DFT results

PdCu5Zn6 [Cmmm]; PET-MAD-S 1.6 (machine-learned potential); frequency of the lowest Γ-point optical mode (negative values denote imaginary frequencies): 85.98 cm⁻¹
PtGaSi [P4/nmm]; DFT-PBEsol; frequency of the lowest Γ-point optical mode (negative values denote imaginary frequencies): 93.10 cm⁻¹
PtBiS [P213]; DFT-PBEsol; frequency of the lowest Γ-point optical mode (negative values denote imaginary frequencies): 52.27 cm⁻¹
Ba3MnSb2O6 [P-3m1]; DFT-PBEsol; frequency of the lowest Γ-point optical mode (negative values denote imaginary frequencies): 91.60 cm⁻¹
Mn5Ga6 [Immm]; SevenNet-l3i5 (machine-learned potential); frequency of the lowest Γ-point optical mode (negative values denote imaginary frequencies): 75.62 cm⁻¹
BeZnS2 [I-42d]; DFT-PBEsol; frequency of the lowest Γ-point optical mode (negative values denote imaginary frequencies): 111.9 cm⁻¹
IrCo2Ga [F-43m]; DFT-PBEsol; frequency of the lowest Γ-point optical mode (negative values denote imaginary frequencies): 182.1 cm⁻¹
Sc2BiO2 [I4/mmm]; DFT-PBEsol; frequency of the lowest Γ-point optical mode (negative values denote imaginary frequencies): 60.39 cm⁻¹
CsZnAs [C2/m]; DFT-PBEsol; frequency of the lowest Γ-point optical mode (negative values denote imaginary frequencies): 33.41 cm⁻¹
PbNbF6 [Fm-3m]; PET-MAD-S 1.6 (machine-learned potential); frequency of the lowest Γ-point optical mode (negative values denote imaginary frequencies): -52.43 cm⁻¹
TiCoGe [P63mc]; PET-OMat-S (machine-learned potential); frequency of the lowest Γ-point optical mode (negative values denote imaginary frequencies): 123.6 cm⁻¹
Fe5CoPt4 [Pmmm]; EAM (force field); frequency of the lowest Γ-point optical mode (negative values denote imaginary frequencies): 28.93 cm⁻¹
AuInTe2 [Pccm]; rVV10; frequency of the lowest Γ-point optical mode (negative values denote imaginary frequencies): 22.49 cm⁻¹
Ga2Al3As2Sb3 [R3m]; PET-OMAD-S+D3(BJ) (machine-learned potential); frequency of the lowest Γ-point optical mode (negative values denote imaginary frequencies): 33.65 cm⁻¹
Ni3Cu2Ga [Cmmm]; DFT-PBEsol; frequency of the lowest Γ-point optical mode (negative values denote imaginary frequencies): 135.5 cm⁻¹
Gd3CuO6 [P-1]; SevenNet-0+D3(BJ) (machine-learned potential); frequency of the lowest Γ-point optical mode (negative values denote imaginary frequencies): 71.11 cm⁻¹